DFT results

Within DD-r2SCAN, a vacancy of O next to interstitial H in beta-Ga2O3 in C2/m (on the O site with 3 Ga neighbours at a mean 1.91 Å, net spin 0 μB at charge +3 and 1 μB at charge +2, in a metastable form at charge +3) (remark: it has rearranged away from the named sites; one charge is never the lowest (negative U); the pair isn't bound at some charges) is found to have a (3+/2+) thermodynamic transition level above the valence band edge of 2.98 eV and a (3+/2+) thermodynamic transition level below the conduction band edge of 2.56 eV.
Within r2SCAN+rVV10 with HSE06 band edges, interstitial As in α-SnO in P4/nmm (remark: an unsure finite-size correction; a lower state may be missing; this method missed its lab check) is found to have a (0/1-) thermodynamic transition level above the valence band edge of 0.15 eV and a (0/1-) thermodynamic transition level below the conduction band edge of 0.13 eV.
Within dielectric-dependent range-separated hybrid r2SCAN, W_Se in free-standing monolayer 2H-WSe₂ under 2% biaxial tensile strain (remark: such values missed their lab check) is found to have a (2+/1+) thermodynamic transition level above the valence band edge of -0.12 eV, a (2+/1+) thermodynamic transition level below the conduction band edge of 2.40 eV, a (+2/+1) charge transition level relative to the vacuum level of -5.96 eV, a (1+/0) thermodynamic transition level above the valence band edge of 0.85 eV, a (1+/0) thermodynamic transition level below the conduction band edge of 1.44 eV and a (+1/0) charge transition level relative to the vacuum level of -5.00 eV.
a vacancy of Ge in free-standing monolayer GeSe (puckered) was studied in dielectric-dependent range-separated hybrid r2SCAN (remark: one charge is never the lowest in HSE06 (negative U); such values missed their lab check), where its (1+/0) thermodynamic transition level above the valence band edge equals -0.16 eV, its (1+/0) thermodynamic transition level below the conduction band edge equals 2.81 eV and its (+1/0) charge transition level relative to the vacuum level equals -5.67 eV.
Within r2SCAN meta-GGA, an extra Cd atom in organosilicate glass (SiCOH) with CH2 as a quarter of its bridges (mean over cells' lowest sites) (remark: not checked against measurements; the glass is a bond-switching model) is found to have a (2+/1+) thermodynamic transition level above the valence band edge of 0.99 eV and a (1+/0) thermodynamic transition level above the valence band edge of 1.40 eV.
A Sb-for-Ga substitution (Sb_{Ga}) in CuAu-I Ga₀.₅Al₀.₅As (ordered alloy) was studied in DD-RSH-CAM (remark: a charge may not be stable), where its (0/1-) thermodynamic transition level above the valence band edge equals 1.99 eV and its (0/1-) thermodynamic transition level below the conduction band edge equals 0.04 eV.
an Co atom dissolved interstitially in amorphous CaMgSi₂O₆ (averaged over the lowest-energy site in each cell) was studied in r2SCAN meta-GGA (remark: not checked against measurements; a learned potential made the glass), where its (3+/2+) thermodynamic transition level above the valence band edge equals 0.45 eV, its (2+/1+) thermodynamic transition level above the valence band edge equals 2.86 eV, its (1+/0) thermodynamic transition level above the valence band edge equals 3.41 eV and its (0/1-) thermodynamic transition level above the valence band edge equals 3.92 eV.
Within DD-RSH-CAM, Re on Mg's site in MgO in Fm-3m (remark: spin-orbit coupling matters here, and is left out; less sure for a partly filled d or f shell; the host's gap may be too wide) is found to have a (3+/2+) thermodynamic transition level above the valence band edge of 2.06 eV, a (3+/2+) thermodynamic transition level below the conduction band edge of 6.46 eV, a (2+/1+) thermodynamic transition level above the valence band edge of 5.02 eV, a (2+/1+) thermodynamic transition level below the conduction band edge of 3.51 eV, a (1+/0) thermodynamic transition level above the valence band edge of 6.04 eV and a (1+/0) thermodynamic transition level below the conduction band edge of 2.49 eV.